According to vdW-DF, Sr substituting for La in LaBi2AlO6 in R3 (1 in 4) has a total spin moment m_s of the cell of 1 Bohr magnetons and a maximum atom-resolved spin moment of 0.143 Bohr magnetons.
At the DFT-r2SCAN level, monoclinic VNi2Te3 in P21/m, monoclinic (remark: doubtful: it includes the strain energy of another functional's geometry) shows a formation energy from the elements of -0.3 eV per atom.
According to DFT-PBEsol, Se on the Cd site in wurtzite CdTe (substitution level 1/18) has a substitutional energy of 2.0 eV.
At the DFT (LDA) level, cubic MnCo2 in Fd-3m, cubic shows a near-Fermi-level density of states (DOS, window half-width ≈ 0.4 eV) of 1.498 states/eV per atom, a spin polarisation near the Fermi level of -11.12 % and a maximum atom-resolved spin moment of 3.243 Bohr magnetons.
At the AM05 level, Li5HF4 in R-3m shows a calculated largest spacing between adjacent energy levels near the Fermi level of 5.113 eV and a calculated ε(lowest unoccupied) − ε(highest occupied) of 5.113 eV.
According to DFT-r2SCAN, Pt on the Ni site in tetragonal MnPdNiAu in I-4m2, tetragonal (substitution level 1/8) (remark: doubtful) has a substitutional energy of -0.6 eV.
At the DFT-HSE06 level, Zr on the Hf site in monoclinic HfTi5C3 in C2/m, monoclinic (substitution level 1/4) (remark: doubtful: it includes the strain energy of another functional's geometry) shows a substitutional energy of 0.1 eV.
According to GW (G0W0@PBE), cubic ordered Ba0.5Sr0.5TiO3 in Fm-3m, cubic has a calculated energy band gap of 3.3 eV. In experiments on Ba0.5Sr0.5TiO3 (alloy, Pm-3m), the optical gap is 3.05 eV (film, spin-coated at 5500 rpm on Si, annealed at 850 C, Tauc plot from reflectance).
At the DFT-PBEsol level, Al on the Pt site (next to 8 Pt and 4 W) in tetragonal WPt6Ni in P4/mmm, tetragonal (substitution level 1/24) shows a near-Fermi-level density of states (DOS, window half-width ≈ 0.4 eV) of 1.026 states/eV per atom, a spin polarisation near the Fermi level of -15.09 %, a total spin moment m_s of the cell of 2.472 Bohr magnetons and a maximum atom-resolved spin moment of 0.412 Bohr magnetons.
According to vdW-DF-C09, Sb on the Se site in trigonal ordered GeS0.5Se0.5 in P3m1, trigonal (substitution level 1/9) has a near-Fermi-level density of states (DOS, window half-width ≈ 0.4 eV) of 0.118 states/eV per atom.
According to DFT-HSE06, a (11-20)-oriented surface of trigonal BaIrPdO6 in P312, trigonal (film thickness 5.2 Å) (remark: doubtful) has an ionisation energy of 6.7 eV.
According to rVV10, a nanosheet of monoclinic ordered MoSe1.6Te0.4 in Cm, monoclinic (1 layer thick) has a cleavage energy of 0.4 J/m^2.
According to PET-OMAD-S (machine-learned potential), neutral Zn on the Ag site in trigonal Mg3Y3Ag2Zn in P31m, trigonal (27-atom host supercell, chemical potentials taken from the elemental phases) has a defect formation enthalpy ΔH_f of 0.0 eV.
According to GW (G0W0@r2SCAN), tetragonal Ga4NPAs2 in P-4m2, tetragonal has a calculated largest spacing between adjacent energy levels near the Fermi level of 0.574 eV and a calculated ε(lowest unoccupied) − ε(highest occupied) of 0.574 eV.
At the BEEF-vdW level, a neutral native O interstitial in cubic Pb2AlTaO6 in Fm-3m, cubic (30-atom host supercell, chemical potentials taken from the elemental phases) (remark: doubtful: it includes the strain energy of another functional's geometry) shows a defect formation enthalpy ΔH_f of 2.5 eV.
At the DFT-HSE06 level, the (100) surface of Ga4GeSb2Te in I-42m (15.1 Å film) shows a calculated energy band gap of 0.8 eV.